Calculated properties

Crystal, Symmetry, Method, Result
Hf3Zr3Ge2Si, P-62m, HSE, DOS within ~0.2 eV of EF 0.302 states/eV per atom
monoclinic ZrNbSe4, P2/m, r2SCAN+rVV10, mean distance d_avg of the 6 nearest atoms from the Nb site 2.620 Å